Simulation summary

[HSE06 hybrid DFT] (11-20)-oriented Ta2NbWC2 surface [P3m1, no. 156], 9.3 Å thick film: vacuum work function = 3.58 eV
[MACE-MPA-0 (machine-learned potential)] V2Ru [P-3m1, no. 164] (remark: without LO-TO splitting): highest-frequency Γ mode without LO–TO splitting = 260 cm-1
[DFT (PBEsol)] Sc3HfPd4 [R-3m, no. 166]: V/N = 17.6 Å³ per atom
[MACE-MPA-0 (machine-learned potential)] Na2Li2IrO4 [C2/m], neutral O vacancy (4-fold site), 27-atom cell, from the pure elements: E_f = 4.03 eV
[DFT-LDA] (001)-oriented Pd4Au2Cu5 surface [C2/m, no. 12], 11.6 Å thick film (remark: doubtful: it includes the strain energy of another functional's geometry): specific surface energy = 2.13 J/m²
[PBEsol+DMFT] Ni5AuCu2In4 [P3m1, no. 156], Zn_Cu center (next to 3 Au, 5 In and 6 Ni), site fraction 1/6: maximum long-time d-shell magnetic moment in the paramagnetic phase = 0.145 μB, largest instantaneous d-shell moment m_inst = 0.969 μB
[HSE06 hybrid DFT] InGa6AlP8 [P1, no. 1], neutral V_P center (site 4 of 8), cell size N_atoms = 32: theoretical widest band gap in the vicinity of the Fermi level = 0.389 eV, theoretical occupied-unoccupied gap = 0.000 eV
[SevenNet-0 (machine-learned potential)] SrCu12 [C2/m, no. 12], neutral Sr_i center, copper-rich, 26 atoms/cell: E_f = 4.14 eV
[DFT (PBEsol)] (001)-oriented Ca3Ir4Sn4 surface [I-43m, no. 217], 8.0 Å thick film: specific surface energy = 1.42 J/m²
[HSE06 hybrid DFT] ScTl2InBr6 [R3, no. 146], neutral Sc_Tl center (site 2 of 2), cell size N_atoms = 30: theoretical widest band gap in the vicinity of the Fermi level = 1.425 eV, theoretical occupied-unoccupied gap = 0.429 eV, net spin magnetisation per cell = 2 μB, maximum spin magnetic moment on a single atom = 0.726 μB
[r2SCAN+SOC] CaIrPtSi2 [P4/nmm, no. 129]: V/N = 16.9 Å³ per atom
[r2SCAN+D3(BJ)-ATM+SOC] Sr2Cu2ScAlN2 [Imma] (remark: doubtful: it includes the strain energy of another functional's geometry): energy of mixing ΔE_mix (reference states: SrCuAlN and SrCuScN, both in space group P4/nmm) = -0.287 meV per atom
[SevenNet-0 (machine-learned potential)] CsCrTe2 [R-3m, no. 166]: elastic constant C44 = 9.23 GPa, ν_VRH = 0.317, vL (polycrystal) = 2.730 km/s, transverse sound velocity vt of the polycrystalline aggregate = 1.413 km/s, elastic-constant Debye temperature TD = 145.6 K
[r2SCAN meta-GGA] (0001)-oriented Cu3In2 surface [P-3m1, no. 164], 10.8 Å thick film: mean nearest-neighbour distance = 2.573 Å, z_max − z_min of the slab's atomic positions = 9.038 Å, separation of the closest pair of atoms = 2.542 Å
[DFT (PBEsol)] SrNiTeO6 [P312, no. 149], neutral Sr_i center, cell size N_atoms = 27: net spin magnetisation per cell = 2 μB, maximum spin magnetic moment on a single atom = 0.693 μB
[HSEsol] (11-20)-oriented KLi2AsBr6 surface [R-3, no. 148], 6.7 Å thick film: theoretical lowest direct band-gap energy E_dir = 3.782 eV